Calculated properties

Formula; Symmetry; Theory; Formation energy [eV per atom]; observed
orthorhombic Sr5Mg24Ge18; Cmmm; DFT-LDA; -0.38; -
orthorhombic Mo2TeI2; Cmcm; optB86b-vdW; -0.27; -
rhombohedral Hf4CN; R-3m; r2SCAN meta-GGA; -1.02; -
hexagonal CeIr3Sn2; P6mm; r2SCAN meta-GGA; -0.50; -
YRh2P2; I4/mmm; r2SCAN meta-GGA; -1.19; -
CoNi2PtSi8; P4/mmm; r2SCAN meta-GGA; -0.39; -
rhombohedral LiLa3MgO6; R-3c; r2SCAN meta-GGA; -3.25; -
trigonal ordered Mg0.5Cd1.5Sb4SiBr8; P3m1; rev-vdW-DF2; -0.63; -
monoclinic MnTi3O8; P2; r²SCAN+U; -2.91; -
Fe31O48; R3; r²SCAN+U; -1.63; -
hexagonal Mo4Be3B5; P63/mmc; DFT-LDA; -0.41; -
triclinic RhBi2; P-1; optB86b-vdW; -0.18; -
cubic V7Te; F4132; r2SCAN meta-GGA; -0.13; -
hexagonal Sc2B3C; P6/mmm; GGA-PBEsol; -0.85; -
scheelite-type hafnium orthosilicate; I41/a; r2SCAN meta-GGA; -3.38; HfSiO4 (hafnon (zircon structure), I41/amd): formation enthalpy -2050.6 kJ/mol (298 K, drop solution calorimetry)
orthorhombic Ti6IrSnO; Pmn21; GGA-PBEsol; -0.95; -
orthorhombic scandium sesquiselenide (Sc2Se3); Fddd; r2SCAN meta-GGA; -1.97; -
orthorhombic ordered Cd2Sn0.25Si0.75O4; C222; HSE06 hybrid DFT; -1.73; -
cubic Ca6SnO8; Fm-3m; r2SCAN meta-GGA; -2.98; -
rhombohedral LiTlBa2Mg4Cr2O8(PO4)4; R3; r2SCAN meta-GGA; -2.52; -
monoclinic PbZrO4; P21; r2SCAN meta-GGA; -2.32; -
tetragonal TaW4Bi; P4/nmm; r2SCAN meta-GGA; 0.07; -
Ta4AsSe; P4mm; r²SCAN+rVV10; -0.49; -
tetragonal CdIn2GeN4; I-42m; r2SCAN meta-GGA; -0.09; -